Computed values

formula	symmetry	case	theory	remark	result
zinc-blende SiC	-	point defect Ag(Si), 3C polytype, charge -1, spin 1, about C3v symmetry, nucleus: Si with 4 C at 1.82 to 1.89 Å, 1.82 Å from the atom with the most spin, mean of 3 alike	DD-PBE0 on HSE06 geometries	the isotropic part lacks core polarization	²⁹Si isotropic hyperfine coupling constant 8.94 MHz; A_dip(²⁹Si) (A∥ = A_iso + 2A_dip) 0.16 MHz
monoanion [Y(C₂O₄)₂(H₂O)₄]⁻ in water solution	-	dodecahedral, singlet, ligand bound by 4 carboxyl O; ligand, in any protonation state: oxalate	ωB97M-V/SMD//B3LYP-D4 with no outer waters	-	intrinsic atomic orbital partial charge on yttrium 1.39 e; mean intrinsic atomic orbital charge per oxalate ligand -1.51 e; IAO group charge averaged over the water ligands 0.16 e; highest IAO charge on any H atom 0.432 e
ordered Hf₀.₅Zr₀.₅O₂	Pc	point defect Si(Hf), spin-polarized, total moment 0 μB at charge state 0 and 1 μB at charge state -1, not the lowest-energy structure but a metastable one at charge state 0	HSE06	from an extrapolated curve; such barriers missed their lab check, and real ones can be far lower	E_b,n (classical, CC diagram, q = 0 before capture) 0.21 eV; electron capture barrier from Marcus theory (initial charge state 0) 0.16 eV
OH-terminated α-cristobalite SiO₂(101) with 4.9 OH nm⁻² as single silanols	-	reaction O-Ta(NMe2)3(OH)* + H2O → O-Ta(NMe2)2(OH)2* + HNMe2 (co-reactant's ligand exchange; following O-H* + Ta(NMe2)5 → O-Ta(NMe2)4* + HNMe2 and then O-Ta(NMe2)4* + H2O → O-Ta(NMe2)3(OH)* + HNMe2; the grafted Ta is bonded to one O of the surface), periodic cell with a 1.63 nm² cross section	RPBE//r2SCAN+rVV10	not checked against measurements	energy of adsorption of the unreacted species (exothermic taken as negative) -0.40 eV; ΔE_rxn (separated reactants → separated products) -0.70 eV; reaction energy ΔE from non-interacting reactants to adsorbed products, desorption not included -0.79 eV; ΔE_des (gaseous product) 0.09 eV
amorphous multicomponent oxide with In, Ga and Zn cations in a mole ratio of 5:1:3	-	O atom (bonded to 2 In and 2 Zn; 3.56 Å from the defect) at interstitial H (charge -1; as a hydroxyl; nearest metals Zn at 2.4 Å, Zn at 2.5 Å, In at 2.7 Å, In at 3.0 Å and Zn at 3.1 Å)	r²SCAN	not checked against measurements; a learned potential made the glass; it may ionize in a larger cell; metals trap two of the electrons, and in HSE06 such forms are almost never as stable as charge +1; without the cell's charged background, about 0.2 eV higher per unit of positive charge; with the core hole its sign may differ	initial-state chemical shift of the O 1s binding energy from its mean in the defect-free film -0.01 eV; initial-state O 1s core-level binding energy shift relative to the same atom in the defect-free structure -0.29 eV
amorphous multicomponent oxide with In, Ga and Zn cations in a mole ratio of 3:2:1	-	In atom (bonded to 5 O; 3.91 Å from the defect) at interstitial H (charge -1; as H on metal; nearest metals Ga at 1.6 Å, Zn at 1.8 Å, Ga at 2.9 Å, Ga at 3.2 Å and In at 3.4 Å)	r²SCAN	not checked against measurements; a learned potential made the glass; usually not the lowest form at this charge; without the cell's charged background, about 0.2 eV higher per unit of positive charge; with the core hole its sign may differ	initial-state chemical shift of the In 1s binding energy from its mean in the defect-free film 0.00 eV; initial-state In 1s core-level binding energy shift relative to the same atom in the defect-free structure 0.01 eV
amorphous Ga-Zn-O with Ga:Zn = 1:2	-	O atom (neighbours Ga at 1.85 Å (which has 4 O), Zn at 2.02 Å (4 O), Zn at 2.03 Å (4 O), Zn at 2.20 Å (4 O); 2.89 Å from the defect) at an O vacancy (charge 0; the missing O was bonded to 2 Ga and 1 Zn; nearest metals Ga at 1.5 Å, Ga at 1.6 Å, Zn at 2.0 Å, Zn at 2.7 Å and Zn at 3.6 Å), broadening width 1 eV, energies corrected to reproduce the experimental peak in ZnO	LAK with a full core hole on r2SCAN geometries	not checked against measurements; a learned potential made the glass	O K-edge XANES peak height (absolute cross section, peak 1 of 3) 0.94 Mb; O K-edge absorption cross section at the 2nd of 3 peaks 0.86 Mb; O K-edge absorption cross section at the 3rd of 3 peaks 0.51 Mb
clean Ir(111)	-	band of the antisymmetric N-H stretch of NH2 bonded to two Ir (2 modes per cell) at the reacting site after the step N2H4 → NH2* + NH2* (N2H4 dissociates at its N-N bond), lateral cell size 1.0 nm²	rev-vdW-DF2	such values missed their lab check in r2SCAN+rVV10; the product may have lower forms	intensity-weighted average harmonic wavenumber 3403 cm⁻¹
the reaction Ru(C2H5)Cp(CO)2* → Ru(C2H5)(CO)2* + (Cp)* on Ru(0001) precovered with 1.3 (Cp) per nm²	-	1.59 nm² cell	rev-vdW-DF2	this method missed its lab check on clean surfaces' barriers; no saddle, and the path may rise further	barrier along the proposed path, relative to the adsorbed reactant 0.18 eV; peak energy of the proposed reaction pathway with respect to the gaseous reactant -2.56 eV
sapphire (Al₂O₃)	-	nearest-neighbor Hf(Al)–Y(Al) pair, charge -1, atom: Y with 6 O at 2.08 to 2.36 Å, part of the defect	r2SCAN ΔSCF	such values missed their lab check, which had only other elements	Y 3d binding energy minus that of yttrium substituting for aluminum in charge state 0 -1.83 eV; initial-state contribution to the Y 3d core-level shift relative to substitutional Y on the Al site in charge state 0 -1.14 eV; final-state relaxation contribution to the Y 3d BE shift (reference: Y on the Al sublattice at charge 0) -0.69 eV
c-BN	-	nearest-neighbor Be(B)–V(N) pair, charge -1, spin 1/2, about Cs symmetry, nucleus: B with 3 N at 1.54 to 1.62 Å, 2.67 Å from the atom with the most spin, mean of 2 alike	DD-PBE0 on HSE06 geometries	-	isotropic hyperfine parameter a for ¹¹B 68.5 MHz; ¹¹B anisotropic hyperfine constant b (A∥ = a + 2b) 7.13 MHz; e²qQ/h for ¹¹B -0.54 MHz; spin density integrated over the atom's Voronoi cell 0.101 electrons
diamond cubic Si	-	point defect Nᵢ, neutral charge state with 1 unpaired electron	PBEsol (partly with r2SCAN force constants) + T-matrix	not checked against measurements; leaves out scattering by the defect's spin or reorientation; from a small supercell, whose images affect the defect strongly	lowest resonance frequency in phonon scattering from the phase shifts, including broad resonances 2.4 THz
C-type Y₂O₃	-	point defect Zn(Y), charge -2, spin 1/2, on the Y site with 6 O at a mean 2.28 Å, about C1 symmetry, nucleus: O with 1 Zn at 2.07 Å and 3 Y at 2.23 to 2.30 Å, 2.07 Å from the atom with the most spin	PBEsol on HSE06 geometries	this charge is never the stable one	Fermi contact hyperfine coupling a_iso of ¹⁷O -64.0 MHz; ¹⁷O anisotropic HFCC A_aniso (A∥ = A_iso + 2A_aniso) -10.6 MHz; ¹⁷O quadrupolar coupling constant C_Q -3.14 MHz; spin density integrated over the atom's Voronoi cell 0.083 electrons
hexagonal La₂O₃	P3̄m1	point defect Si(La), overall spin moment 0 μB when the defect charge is +1, 1 μB when it is 0	HSE06	one charge is never the lowest (negative U); depends on the cell's size; such energies were too low in their lab check	E_opt (vertical), electron photoionization to the conduction band from charge 0 1.58 eV
Ti/Mo(110) (single adatom, 1.5% biaxial tensile strain)	-	-	r2SCAN+rVV10	not checked against measurements	adatom migration barrier for hopping in the most favorable direction 0.370 eV
amorphous In-Ga-O with In:Ga = 1:1	-	In atom (bonded to 6 O; 2.99 Å from the defect) at interstitial H (charge -1; as H on metal; nearest metals Ga at 1.5 Å, Ga at 1.7 Å, Ga at 2.9 Å, In at 3.0 Å and In at 3.3 Å)	r²SCAN	not checked against measurements; a learned potential made the glass; usually not the lowest form at this charge; without the cell's charged background, about 0.2 eV higher per unit of positive charge; with the core hole its sign may differ	initial-state chemical shift of the In 1s binding energy from its mean in the defect-free film -0.54 eV; initial-state In 1s core-level binding energy shift relative to the same atom in the defect-free structure 0.26 eV